Simulation summary

compound, symmetry, system, method, result
CsNdCuTe3, Cmcm, -, DFT (r2SCAN), width of the clear window above the lowest plasmon 0.00 eV; width of the hyperbolic range of photon energy 0.61 eV; chroma C* 12; lightness L* 52; redness a* -1; yellowness b* -12
WMoRu2, Pmm2, -, time-dependent r2SCAN, main peak of electron energy loss by TDDFT 27.3 eV
HfTaO3N, P21, -, r2SCANh, static dielectric constant 20
Cu3In, I4/mmm, -, DFT (r2SCAN), resistivity at 300 K of a square wire 8 nm wide in r2SCAN 14.4 μΩ cm
Ta2MnB2 (301), P4/mbm, -, DFT (r2SCAN), surface energy 3.3 J/m²
LiLaMg2, F-43m, (110) surface, DFT (r2SCAN), surface energy 0.8 J/m²
CsBa2GeO4F (100), I4/mcm, -, DFT (r2SCAN), surface energy 0.6 J/m²
nacaphite (Na2Ca(PO4)F), -, -, "r2SCAN, harmonic", top of the phonon spectrum by r2SCAN 1130 cm⁻¹; lowest phonon among the waves that double the cell (negative if imaginary) by r2SCAN 47 cm⁻¹; ratio of the lowest phonon gap's upper edge to its lower (1 if there is no gap) by r2SCAN 1.18